First-principles data

Calculations on the (001) surface of TiW3 [Immm] with RPBE (remark: on the TiW side of (001), next to Ti and W) yield a dissociative chemisorption energy of H2O with fragments on neighbouring sites at the RPBE level of -2.56 eV. Calculations on the (301) surface of Ni5Cu4 [I4/mmm] with RPBE (remark: on (301), O next to Ni, H to Cu and Ni) yield a dissociative chemisorption energy of H2O with fragments on neighbouring sites at the RPBE level of -0.24 eV. Calculations on the (010) surface of MgTi2N3 [Pnma] with RPBE (remark: on (010), O next to Ti, H to N) yield a dissociative chemisorption energy of H2O with fragments on neighbouring sites at the RPBE level of -0.57 eV. Calculations on the (111) surface of TaMnCo4 [F-43m] with RPBE (remark: on the Mn side of (111), O next to Co and Mn, H to Co, Mn and Ta) yield a dissociative chemisorption energy of H2O with fragments on neighbouring sites at the RPBE level of -1.23 eV. Calculations on the (102) surface of Co2ZnSi [P4/mmm] with RPBE (remark: on (102), O next to Co and Zn, H to Co) yield a dissociative chemisorption energy of H2O with fragments on neighbouring sites at the RPBE level of -0.48 eV. With RPBE, we obtain for the (10-12) surface of YHf2N3 [P-3m1] (remark: on (10−12), O next to Y, H to N) a dissociative chemisorption energy of H2O with fragments on neighbouring sites at the RPBE level of -0.78 eV. Calculations on the (114) surface of Fe3Co4Si [I4/mmm] with RPBE (remark: on (114), next to Co and Fe) yield a dissociative chemisorption energy of H2O with fragments on neighbouring sites at the RPBE level of -0.63 eV. Calculations on the (100) surface of Fe3Co4Al [P4/mmm] with RPBE (remark: on the FeCo side of (100), next to Co and Fe) yield a dissociative chemisorption energy of H2O with fragments on neighbouring sites at the RPBE level of -0.69 eV.